First-principles data

Calculations on the (112) In2AlP3 surface [I-4m2] with DFT-r2SCAN yield a surface energy γ of 1.03 J/m^2.

In experiments on LiTaO3 (trigonal, R3c), the density is 7.454 g/cm³ (298 K, X-ray density). With r2SCAN+U, we obtain for ilmenite-type LiTaO3 [R-3] a density of 7.01 g/cc.

With DFT-r2SCAN, we obtain for Hf16Ti16C32N [Cm] (spin-unpolarized) a density of 9.11 g/cc, an energy of cohesion of 7.51 eV atom⁻¹ and a N(EF) of 0.141 per eV per atom.

Calculations on Ho2Ni2Pb [Cmmm] with DFT-r2SCAN yield a ΔEf of -0.56 eV atom⁻¹.